Calculated properties

Calculations on AgSnBi (112̄0) (space group R3̄m) (6.7 Å film) with HSE yield a theoretical band-gap energy of 0.00 eV.